Calculated properties

reaction TaH4(g) + e⁻ → TaH3⁺(g) + H⁻(g) + e⁻ / r²SCAN-D4//ωB97X-D3(BJ) (remark: not checked against measurements) / thermochemical threshold at 0 K 10.08 eV
isolated slab with 12 metal-atom layers built from bulk ferroelectric Pca21 HfO2 in the (101) orientation, polar axis c, bare / LDA on r²SCAN+rVV10 geometries (remark: not checked against measurements; it may have no barrier to the lower form; only metastable) / difference in vacuum energy level, positively poled face minus negatively poled face -3.74 eV
o-HfO2(100)/a-SiO2 heterostructure, Hf atom (bonded to 7 O at 2.04 to 2.23 Å; 6.3 Å into the orthorhombic HfO2 from the interface) in a stack / PBEsol ΔSCF on HSE06 geometries (remark: atoms' shifts narrowly missed their lab check; one small model of the interface; the frozen core made Hf's shifts 21% too large in test molecules) / ΔEB(Hf 4f) relative to the average in the orthorhombic HfO2 interior -0.01 eV / initial-state part of the Hf 4f shift (relative to the mean line inside the orthorhombic HfO2) 0.00 eV / final-state (screening) part of the Hf 4f shift (relative to the mean line inside the orthorhombic HfO2) -0.01 eV
clean W(110), bis(ethylbenzene)molybdenum adsorbed on a full inhibitor layer of aniline (bound by aniline → C6H6N* + ½ H2; 2.0 per nm²), less one molecule per cell,, 1.48 nm² cell, gas at 10 Pa / transition-state theory on rev-vdW-DF2//r²SCAN+rVV10 (remark: not checked against measurements; a structure isn't fully relaxed; with estimated vibrations) / log10 of the fractional coverage of physisorbed or chemisorbed intact molecules in equilibrium with the gas at 250 °C, not counting reactions 0.0
In-Ga-O in the amorphous phase (In:Ga at. ratio 1:1), O atom (bonded to 1 In and 2 Ga at 1.81 to 2.19 Å), defect-free, quenched sample 3 / r²SCAN (remark: such values missed their lab check; a learned potential made the glass) / ¹⁷O QCC (C_Q) 5.16 MHz / asymmetry ηQ of the quadrupole coupling tensor 0.46
amorphous SiO2 film surface with an areal OH density of 4.1/nm², reaction O-H* + HfCp2Cl2 → O-Hf(C5H5)Cl2* + CpH (HfCp2Cl2 = dichlorobis(cyclopentadienyl)hafnium) at a full inhibitor layer of bis(dimethylamino)dimethylsilane (bound by SiMe2(NMe2)2 + H* → SiC4H12N* + C2H7N; 2.1 per nm²), less one molecule per cell,, 1.45 nm² cell / r²SCAN+rVV10 (remark: one patch of a glass that a learned potential made; the reference layer relaxed to a lower form; the slab has a lower form) / net Bader charge of the reacting O atom at the TS -1.48 e / net Bader charge of the reacting H atom at the TS 0.43 e / net Bader charge of the reacting Hf atom at the TS 2.38 e / net Bader charge of the reacting C atom at the TS -0.20 e
elementary step Al(CH2CHCH2)(C2H5)* → Al(C2H5)* + CH2CHCH2* on NiAl(110) with mixed Al/Ni termination / r²SCAN+rVV10//rev-vdW-DF2 (remark: the same calculation in rev-vdW-DF2 missed its lab check; no saddle was found on the path) / maximum energy along the proposed reaction path, relative to the adsorbed reactant 0.07 eV
interstitial nitrogen at the coincidence boundary between Al3Sc(111) and the Ta-terminated (0001) surface of WC-type TaN, one solute atom per 0.87 nm², matched at 1:4 surface cells, rotated by 0°, TaN strained by -1.6% and -1.6% / r²SCAN (remark: not checked against measurements; an idealized interface, with no sites tried inside the TaN) / lowest segregation energy relative to an interstitial site in bulk Al3Sc (negative = favored) -0.40 eV
a-In–Ga–Zn–O with cation ratio In:Ga:Zn = 1:3:6, Zn atom (bonded to 5 O; 3.78 Å from the defect) at an O vacancy (charge +2; the missing O was bonded to 1 In, 2 Ga and 1 Zn; nearest metals Zn at 2.3 Å, In at 2.6 Å, Ga at 2.8 Å, Ga at 2.9 Å and Ga at 3.1 Å) / LAK on r²SCAN geometries (remark: such values missed their lab check; a learned potential made the glass) / ⁶⁷Zn NMR quadrupolar coupling parameter C_Q 26.5 MHz
Sn(NMe2)4 adsorbed on bare Mo(110), coverage 0.89 per nm², intact / vdW-DF2 (remark: the same calculation in r2SCAN+rVV10 missed its lab check; at best metastable, as a reacted form is lower in r2SCAN+rVV10) / binding energy to the surface (negative if bound) -2.12 eV
the reaction MoI* → Mo* + I* on Si-terminated Mo3Si(110) / harmonic transition-state theory on RPBE//rev-vdW-DF2 / log10(kf/s⁻¹) at 200 °C 1.9 / log10(kf/s⁻¹) at 300 °C 3.7 / log10(kf/s⁻¹) at 400 °C 5.0 / log10 of the backward rate constant in site⁻¹ s⁻¹ at 300 °C and unit coverages 11.3
single gas-phase pair of neutral Zr and Sb atoms, lowest electronic state found, spin-unrestricted / scalar-relativistic r²SCAN / excess of α over β electrons at an interatomic distance of 0.8 Å 1 / excess of α over β electrons at an interatomic distance of 0.9 Å 1 / excess of α over β electrons at an interatomic distance of 1 Å 1 / excess of α over β electrons at an interatomic distance of 1.1 Å 1 / excess of α over β electrons at an interatomic distance of 1.3 Å 3 / excess of α over β electrons at an interatomic distance of 1.4 Å 3
3C-SiC (F-43m), O on C's site next to a vacancy of C, 3C polytype, charge +1, spin 1/2, about Cs symmetry, nucleus: Si with 4 C at 1.88 to 1.89 Å, 3.05 Å from the atom with the most spin, mean of 2 alike / PBEsol on HSE06 geometries (remark: the isotropic part lacks core polarization) / Fermi-contact hyperfine coupling a for silicon-29 -13.4 MHz / anisotropic ²⁹Si hyperfine constant b (A∥ = a + 2b) -2.06 MHz
nonpolar orthorhombic Pbcn polymorph of Hf0.5Zr0.5O2 at cation fractions of 12.5% In and 12.5% Ta, stress-free, one quasi-random Hf12Zr12In4Ta4O64 cell / HSE06 on r²SCAN+rVV10 geometries (remark: not checked against measurements) / calculated VBM–CBM gap (counting any defect levels) 5.59 eV
LaLuO3 in its perovskite form, (001) film at +3% biaxial strain, space group P21/m / HSE06 on r²SCAN+rVV10 geometries (remark: not checked against measurements; 4f levels left out) / calculated VBM–CBM gap 6.41 eV
gaseous CH3OO, name: methylperoxyl radical / binary-encounter-Bethe (BEB) theory on Hartree-Fock orbitals with an ωB97M-V threshold (remark: not checked against measurements) / electron impact energy at maximum σ_ion 96 eV
gaseous Sn(NEt2)2 / PBE0-D3(BJ) / Sn-N bond length (central atom to ligand) 2.047 Å / intrinsic atomic orbital charge on the central Sn 0.65 e / net atomic charge of the central tin atom by Bader partitioning 1.08 e
amorphous In-Ga-Zn oxide (In:Ga:Zn = 3:1:2), O atom (bonded to 2 In and 2 Zn; to 3 In and 1 Zn without the defect; 2.55 Å from the defect) at interstitial H (charge -1; as H on metal; nearest metals In at 1.8 Å, In at 2.1 Å, Zn at 2.6 Å, Ga at 3.1 Å and In at 3.2 Å) / HSE06 on r²SCAN geometries (remark: such values missed their lab check; a learned potential made the glass; usually not the lowest form at this charge) / ¹⁷O QCC (C_Q) -3.39 MHz
the gas-phase dissociative ionization e⁻ + ZrHCl2 → ZrCl2 + H⁺ + 2 e⁻ / CCSD(T)//ωB97X-D3(BJ) (remark: not checked against measurements) / thermochemical threshold at 0 K 16.71 eV
freestanding (100)-oriented antipolar Pbca Hf0.5Zr0.5O2 thin film with a thickness of 6 cation layers, indexed on a 10.0 × 5.2 × 5.1 Å cell, Hf and Zr in alternate planes, with 2 H2O taken up on each face per 27 Å² cell / r²SCAN+rVV10 (remark: this method missed its lab check) / surface formation energy (mean of both faces, relative to the crystal and free H2O at 0 K) -0.09 J/m2 / integral adsorption energy per H2O, starting from the uncovered film (negative for exothermic uptake) -1.924 eV
H interstitial near the amorphous ZrO2/amorphous Al2O3 interface, 5.8 Å into the amorphous ZrO2 from interface 2, bonded to 1 O at charge +1, bonded to 2 Zr at charge -1 / HSE06 (remark: one site in one model; a metastable level; the H stays a proton, with its electrons on the stack's own atoms; this method missed its lab check; includes rebonding) / vertical transition level relative to the a-ZrO2 valence band maximum, q = -1 → 0 0.39 eV / Franck-Condon shift in the final state of the -1 → 0 charge transition 3.01 eV / mass-weighted displacement ΔQ between charge states 0 and -1 12.2 amu^½ Å
gas-phase reaction [VH4]2 → 2 VH4 / ωB97M-V//PBE0-D3(BJ) (remark: not checked against measurements; unsure, as CCSD(T) disagrees; a species has a lower, rearranged form) / ΔH_298K of dissociation 232.6 kJ mol⁻¹ / reaction Gibbs energy, ΔrG, at T = 298 K and p = 1 bar 187 kJ mol⁻¹ / reaction Gibbs energy, ΔrG, at T = 500 K and p = 1 bar 155 kJ mol⁻¹ / reaction Gibbs energy, ΔrG, at T = 700 K and p = 1 bar 123 kJ mol⁻¹
the reaction Ru(CH2CHCH2)2(cod)* → Ru(cyclo[CCH2CH2CHCHCH2CH2CH])(CH2CHCH2)2* + H* on Ru(0001), cod: 1,5-cyclooctadiene / rev-vdW-DF2 (remark: this method missed its lab check; it probably has a faster way to split) / energy barrier for the surface reaction from the adsorbed initial state 0.70 eV / ETS − E(gas-phase reactant) -0.77 eV
gas-phase dissociative ionization e⁻ + HfCl3(NEt2) → HfCl2(NEt2) + Cl⁺ + 2 e⁻ / ωB97M-V//ωB97X-D3(BJ) (remark: not checked against measurements) / thermochemical threshold at 0 K 18.33 eV
fluorinated anatase TiO2(101) at an F density of 10.3 per nm², reaction TiCl* + 3 F* → Ti vacancy + TiF3Cl(g) at a top Ti atom (originally bonded to 4 O and 2 F), 1.16 nm² cell / r²SCAN+rVV10 (remark: not checked against measurements) / energy to desorb the etch product 3.61 eV
low-density a-InGaZnO4 model with ρ = 5.24 g·cm⁻³, O atom (bonded to 3 In and 1 Zn; 3.21 Å from the defect) at an O vacancy (charge 0; the missing O was bonded to 2 In and 1 Zn; nearest metals In at 1.6 Å, In at 1.7 Å, Zn at 2.2 Å, Ga at 3.2 Å and Zn at 3.3 Å) / r²SCAN (remark: such values missed their lab check; a learned potential made the glass) / ¹⁷O QCC (C_Q) 2.22 MHz / asymmetry ηQ of the quadrupole coupling tensor 0.68
the aqueous cleavage of the Si-N bond of Si(OH)3-NH2 (a cluster model of silicon nitride) by H3PO4 with H3O⁺, 3 further explicit waters, etchant at 1 mol/L, its parts already together, associative path / ωB97M-V/C-PCM//B3LYP-D4 (remark: this method missed its lab check) / reactant-complex free energy at 25 °C, referenced to the free reactants -15.2 kJ mol⁻¹ / Gibbs free energy change at 25 °C from the separated reactants to transition state 1 (Si-O bond-forming step) -13.4 kJ mol⁻¹ / ΔGIM relative to the sum of the isolated reactants (adduct intermediate, T = 25 °C) -42.1 kJ mol⁻¹ / ΔG(separated reactants → TS2) for Si–N bond cleavage with transfer of hydrogen at 25 °C -24.5 kJ mol⁻¹ / G(product complex) − G(separated reactants) at 25 °C -105.7 kJ mol⁻¹
an O vacancy near the interface of amorphous Al2O3 on amorphous InGaZn4O7, 5.0 Å into the amorphous InGaZn4O7 from interface 1, at a site bonded to 1 Ga + 3 Zn / TASK (remark: one site in one model; includes a wider rearrangement of the stack; a lower structure may be missing; the same calculation in HSE06 missed its lab check) / effective correlation energy U for defect charge q = +1 -1.26 eV
W adsorbed on free-standing single-layer h-BN / HSE06 (remark: the conduction band edge is a weakly bound state; such values missed their lab check) / transition level ε(+/0) measured down from the CBM 3.98 eV / transition level ε(0/-) measured down from the CBM 0.60 eV
a-In2O3 with interstitial O, at a site where it rests at charge 0 as a peroxide ion, with O bonded to In at 2.15 Å, In at 2.40 Å, and O bonded to In at 2.20 Å, In at 2.23 Å, In at 2.26 Å / HSE06 (remark: a learned potential made the glass; not checked against measurements, and a related check on crystals missed; one site in one model) / transition level ε(0/2-) measured from the VBM 1.52 eV
O vacancy near the amorphous SiO2/amorphous InGaZnO4 interface (model 2), 3.4 Å into the amorphous InGaZnO4 from interface 2, total charge 0, reaction: the O vacancy + H2 → 2 H on its cations / r²SCAN+rVV10 (remark: one path at one site in one model; not checked against measurements) / energy of the initial state with respect to the neutral site plus free H2 0.48 eV / ETS − E(site⁰) − E(H2, gas) 1.04 eV / final-state energy relative to the isolated neutral site and gas-phase H2 0.19 eV
single Mo adatom on Ta(110) with 0.25 ML Sn substituted into the top layer / transition-state theory on RPBE with r²SCAN+rVV10's prefactor (remark: not checked against measurements; the added element's arrangement is assumed; the prefactor is assumed, and may be tenfold off) / kex per path, adatom ↔ surface atom (T = 25 °C) 0.18 s⁻¹ / kex per path, adatom ↔ surface atom (T = 100 °C) 100 s⁻¹ / kex per path, adatom ↔ surface atom (T = 250 °C) 140000 s⁻¹ / kex per path, adatom ↔ surface atom (T = 400 °C) 7.6e+06 s⁻¹